First-principles data

compound & symmetry & system & theory & remark & result \\
\hline
BaRh₆Si₄ & P6̄m2 & Ga dopant on a Si site (9-fold site), 1 in 12 & PBEsol & - & substitutional energy 1.45 eV \\
Mo₄Cr₅ & I4/mmm & - & r²SCAN & - & a 8.957 Å; c 2.999 Å; D_calc 8.884 g/cc; ⟨d_NN⟩ 2.540 Å; shortest interatomic distance d_min 2.539 Å \\
CaRh₂In & R3̄m & - & mBEEF & - & density of states within about 0.4 eV of the Fermi energy 0.779 states/eV per atom \\
ZrTa₃W₈ & P3m1 & - & PBEsol & - & v_L (polycrystal) 4.686 km s⁻¹; aggregate shear-wave velocity V_S 2.227 km s⁻¹; Debye temperature Θ_D from the average sound velocity 288.2 K \\
Ca₂Pt₃ZnSi₄ & P4̄m2 & neutral Zn antisite on the Si site (site 3 of 3), 40-atom cell, from the pure elements & OFR2 & doubtful: it includes the strain energy of another functional's geometry & E_form 0.57 eV \\
RhAl3S6 & R-3 & (11-20) surface, 6.0 Å film & PBEsol & - & surface energy γ 0.66 J m⁻² \\
YTlSSe & P6₃mc & (112̄0)-oriented surface, 4.0 Å film & r²SCAN & - & electron affinity (EA) 2.69 eV \\
BaCaAu2As2 & P-3m1 & neutral Au vacancy, 24-atom cell & rev-vdW-DF2 & - & calculated E_LUMO − E_HOMO 0.000 eV \\